## C1 Ge1 Pb2 [P3m1], at 1 GPa
DFT (LDA) results
N(E) within ~0.4 eV of E_F: 0.380 states/eV per atom

## beta-tin Ge
GFN1-xTB (tight binding) results
lowest zone-center optical phonon frequency (negative if imaginary): 67.67 1/cm

## Mg1 Pb1 S1 Se1 [P3m1]
WC results
volume: 30.1 Å^3/atom

## C5 Si5 Sn1 Ta1 [Cm]
DFT-PBEsol results
ΔE_f: 0.17 eV/atom

## Ba1 C1 Pd2 Te1 [P4mm]
DFT-PBEsol results
ΔE_f: -0.09 eV/atom

## NiAs [Cmc21]
DFT-PBEsol results
remark: doubtful: it includes the strain energy of another functional's geometry
ΔE relative to P63/mmc: -3.14 meV atom⁻¹

## S2 Zr1 [P21/c]
DFT (LDA) results
volume: 19.5 Å^3/atom

## Al1 B2 Ga1 P4 [P-42m]
PBE0@PBE results
calculated smallest valence-to-conduction band gap at the same k-point: 2.057 eV